Computed values

Compound  Symmetry  Case  Method  n-type Seebeck coefficient S (10¹⁹ cm⁻³, 900 K, AMSET) [μV/K]  AMSET power factor at 900 K and optimal electron doping [μW/(cm K²)]  n-type PF_max at 900 K (AMSET, best axis) [μW/(cm K²)]  Thermoelectric power factor (PF) anisotropy ratio, best/worst axis, with electron doping optimised for the best axis (AMSET, T = 900 K)  zT_max (n-type, 900 K, assumed κ_lat)
BiS4Tl  Ibca, orthorhombic  temperature: 900, bands: hse06, carriers: electrons, doping: 19  AMSET without the carriers' screening of phonons (r²SCAN's bands fitted to HSE06's, with spin-orbit coupling)  -344  6.6  7.7  1.4  0.51
GaIrSi  Aea2, orthorhombic  temperature: 900, bands: hse06, carriers: electrons, doping: 19  AMSET without the carriers' screening of phonons (r²SCAN's bands fitted to HSE06's, with spin-orbit coupling)  -484  24.1  34.0  4.1  1.27